Computed values

yttrium scandium aluminum nitride YScAlN3 (Amm2) | r2SCAN | average volume per atom: 12 Å^3/atom
SnSi5Ge6 (C2), under biaxial strain of -1% in the (010) plane | PBEsol | average volume per atom: 22 Å^3/atom